First-principles data

The (102) surface of ScNiGa5 (P4/mmm) (no spin) was studied in r2SCAN, where its work function equals 4.28 eV.
Within r2SCAN, Ni2Pt3(100) (P-1, no. 2) (treated as non-magnetic) is found to have a work function of 5.52 eV.
L21 Ru2FeSn(311) was studied in r2SCAN+rVV10, where its work function equals 4.38 eV.
Within PBEsol, LaPt2Al2(201) (P4/nmm, no. 129) is found to have a work function of 3.70 eV.
A (10-1) slab of telluropalladinite (Pd9Te4) was studied in r2SCAN, where its work function equals 4.78 eV.
Within r2SCAN, TbAl4(001) (Imma, no. 74) is found to have a work function of 4.06 eV.
Within r2SCAN, TaNiSi(001) (Pnma, no. 62) (treated as non-magnetic) is found to have a work function of 4.61 eV.
Fe2Ni(021) (Cmcm, no. 63) was studied in r2SCAN, where its work function equals 3.97 eV.
LuRh2Tl(211) (Fm-3m, no. 225) was studied in r2SCAN, where its work function equals 3.74 eV.
Within r2SCAN, Zr4MnCu(112) (I422, no. 97) is found to have a work function of 3.76 eV.
Within r2SCAN, ordered W0.625Mo0.375(118) (P4/mmm, no. 123) is found to have a work function of 4.19 eV.
Within r2SCAN, the (31-1) surface of Fe3Ir2 (C2/m) is found to have a work function of 4.89 eV.
Ba2GaSnN(001) (P21/m, no. 11) was studied in r2SCAN, where its work function equals 2.36 eV.
Hf4NbN5(10-14) (R-3m, no. 166) was studied in r2SCAN, where its work function equals 3.47 eV.
Within r2SCAN, TcRu3(10-10) (P63/mmc, no. 194) is found to have a work function of 4.67 eV.
Within r2SCAN, CeAg2Si2(110) (I4/mmm, no. 139) is found to have a work function of 3.87 eV.